{"compound": "adsorbate-free Mo(110)", "system": "band of the C-H stretch of CH bonded to two C and O (one mode per cell) at the reacting site after the step AlMe2(OiPr) → AlMe(OiPr)* + Me*, slab model with a cell area of 1.1 nm²", "method": "PBEsol", "remark": "the product may have lower forms", "mean bond distance of the stretching bonds [angstrom]": 1.131}
{"compound": "a-SiO2 with 4.1 surface OH sites per nm²", "system": "band of the Si-O stretch of O bonded to Hf and Si (mixed with the symmetric Hf-O stretch of O bonded to Hf and Si; motion of the slab's own bonds; the higher in wavenumber of 2 such; one mode per cell) at the reacting site before the step (O)2HfCl2* + H2O → (O)2HfCl(OH)* + HCl (earlier: HfCl4 binds at O-H and loses Cl as HCl, then the grafted group loses Cl as HCl to another O-H), slab model with a cell area of 1.5 nm²", "method": "rev-vdW-DF2", "remark": "such values missed their lab check in r2SCAN+rVV10; one small patch, and a learned potential made the glass", "ω_harm [cm-1]": 1086}
{"compound": "4H-SiC", "system": "Ti dopant on a Si site paired with a Sc dopant on a Si site, 4H polytype, charge 0, spin 1/2, on the quasi-cubic site of Si and the quasi-cubic site of Si, about C1 symmetry, nucleus: Ti with 4 C at 1.93 to 2.02 Å, part of the defect, 5.13 Å from the atom with the most spin", "method": "HSE06", "remark": "transition-metal guests' couplings missed their lab check", "⁴⁷Ti hyperfine matrix eigenvalue with the smallest absolute value [MHz]": 0.00, "principal titanium-47 hyperfine parameter of intermediate magnitude [MHz]": 0.03, "⁴⁷Ti principal hyperfine coupling constant (largest in magnitude) [MHz]": 0.12, "core-polarization contribution to the ⁴⁷Ti isotropic hyperfine coupling [MHz]": -0.12}
{"compound": "gaseous [AlMe2Cl]2", "system": "name: chlorodimethylaluminium dimer", "method": "binary-encounter-Bethe (BEB) theory on G0W0 levels//ωB97X-D3(BJ)", "remark": "this method missed its lab check", "total electron-impact ionization cross section at the peak [Å²]": 25.6}